DFT results

Task: estimate the r²SCAN result for cubic ScHfFeRu in #216.
Answer: states at the Fermi level 0.64 per eV per atom

Q: What does HSE06 give for rhombohedral ordered Rb0.25K0.75TlBr2 in #166?
A: The theoretical band gap is 4.03 eV.

Task: estimate the r2SCAN+rVV10 shifted to the HSE06 gap result for monoclinic Zn4(C2O4)(PO4)2·2H2O in #14.
Answer: onset of direct absorption at 1 per μm 5.50 eV, theoretical onset above band gap 0.20 eV, onset of direct absorption at 10 per μm 6.81 eV, direct absorption at 589 nm 0.00 per μm and efficiency of an ideal solar cell 0.5 μm thick by direct absorption 0.0 %

Task: estimate the r²SCAN result for monoclinic Sr4Ca3Pt2 in #12 (remark: metallic, and in good metals electrons carry most of the heat).
Answer: bulk over shear modulus 2.64, longitudinal sound speed 2.80 km/s, transverse sound speed 1.40 km/s, mean sound speed 1.58 km/s, Debye temperature 140 K and minimum lattice thermal conductivity 0.28 W/(m K)

Q: What does r²SCAN give for orthorhombic Y3Pt2Al9 in #71?
A: The interband ε2 (0.5 eV) is 40, the interband ε2 (0.75 eV) is 26, the interband ε2 (1 eV) is 27, the interband ε2 (1.25 eV) is 27, the interband ε2 (1.5 eV) is 26 and the interband ε2 (2 eV) is 23.

Q: What does r²SCAN give for trigonal Cs2LiAgF6 in #164?
A: The mean Bader basin volume (Cs) is 34.4 Å³, the mean Bader basin volume (Li) is 2.9 Å³, the mean Bader basin volume (Ag) is 12.4 Å³ and the mean Bader basin volume (F) is 15.7 Å³.

Q: What does r2SCAN+rVV10 give for rhombohedral Na3Ce3GeS8 in #166?
A: The theoretical band gap is 0.00 eV.

Task: estimate the r²SCAN result for La3MnGa3 in C2/m.
Answer: energy of formation -0.58 eV per atom

Q: What does r²SCAN give for tetragonal Ba2Pt4InSn3 in #115?
A: The field gradient Vzz (Ba) is 1.79 ×10²¹ V/m², the field gradient's asymmetry (Ba) is 0.72, the quadrupole coupling size (Ba) is 10.2 MHz, the highest NQR line (Ba) is 5.53 MHz, the field gradient Vzz (In) is 1.15 ×10²¹ V/m² and the field gradient's asymmetry (In) is 0.00.

Q: What does r²SCAN give for tetragonal HfNbSn in #129?
A: The plasma frequency is 4.04 eV, the rms Fermi velocity is 5.51 ×10⁵ m/s, the resistivity times mean free path is 18.3 ×10⁻¹⁶ Ω m², the lowest plasma frequency is 2.91 eV, the highest plasma frequency is 4.50 eV and the resistivity times mean free path along best axis is 15.8 ×10⁻¹⁶ Ω m².

Task: estimate the r²SCAN result for W2RhPt in Cmmm.
Answer: colour CIELAB (L*) 82, colour CIELAB (a*) 1, colour CIELAB (b*) 0.00 and colour CIELAB (C*) 1

Task: estimate the r²SCAN result for Sc2NiAl3 in P63/mmc.
Answer: mean Bader basin volume (Sc) 12.2 Å³, mean Bader basin volume (Ni) 24.3 Å³ and mean Bader basin volume (Al) 17.0 Å³

Task: estimate the r²SCAN result for Pd2Ag9Au in P-1.
Answer: states at the Fermi level 0.28 per eV per atom

Q: What does r²SCAN give for NiRhIr4 in P4/mmm?
A: The electrons per atom (filled shells, Ni 3d) is 8.8, the band centre from the Fermi level (filled shells, Ni 3d) is -2.00 eV, the electrons per atom (filled shells, Rh 4d) is 8.2, the band centre from the Fermi level (filled shells, Rh 4d) is -3.29 eV, the electrons per atom (filled shells, Ir 5d) is 7.8 and the band centre from the Fermi level (filled shells, Ir 5d) is -3.91 eV.

Task: estimate the r²SCAN result for cubic FeNiRhCu in #216.
Answer: energy of formation -0.08 eV per atom

Task: estimate the r²SCAN result for monoclinic Hf4FeNiP2 in #6.
Answer: elastic constant (C11) 312 GPa, elastic constant (C12) 110 GPa, elastic constant (C13) 89.5 GPa, elastic constant (C22) 272 GPa, elastic constant (C23) 129 GPa and elastic constant (C33) 251 GPa